First-principles data

formula, system, method, remark, vacuum energy level shift on adsorption [eV]
Si2H6 adsorbed on a free monolayer of MoS2, "coverage 0.72 per nm², intact", r2SCAN+rVV10, -, -0.01
C2H2 adsorbed on the fluorinated m-HfO2(-111) surface with a surface F density of 18.3 nm⁻², "undissociated, 0.76 molecules/nm²", r2SCAN+rVV10, "the surface is metastable, as it has a lower form", -0.17
Si2H6 adsorbed on the amorphous InGaZnO4 surface carrying 6.9 OH per square nanometre, "undissociated, 0.86 molecules/nm²", r2SCAN+rVV10, "one small patch, and a learned potential made the glass; the surface is metastable, as it has a lower form; at best metastable, as a reacted form is lower in r2SCAN+rVV10", 0.01
Si2H6 adsorbed on α-quartz SiO2(0001) with 9.7 × 10¹⁴ geminal silanols per cm², "undissociated, 0.70 molecules/nm²", r2SCAN+rVV10, -, -0.01
"HF/Si(111):F, with each top-layer Si bonded to a single F", "undissociated, 0.87 molecules/nm²", r2SCAN+rVV10, an idealized termination, -0.19
Si2H6 on the 2×1 reconstructed Ge(100) surface terminated by one H per dimer atom, "undissociated, 0.78 molecules/nm²", r2SCAN+rVV10, -, 0.03
Si2H6 adsorbed on β-Si3N4(0001) with 6.0 F and 6.0 NH per nm², "coverage 0.67 per nm², intact", r2SCAN+rVV10, -, -0.09
Si2H6 adsorbed on bare MgO(100), "coverage 0.71 per nm², intact", r2SCAN+rVV10, -, -0.05
C2H2/fluorinated α-Al2O3(0001) (15.3 bridging F nm⁻²), "undissociated, 0.73 molecules/nm²", r2SCAN+rVV10, -, -0.02
"Si2H6 adsorbed on Si0.5Ge0.5(100)-(2×1), with one H on each dimer atom", "coverage 0.82 per nm², intact", r2SCAN+rVV10, one random arrangement of the alloy, 0.03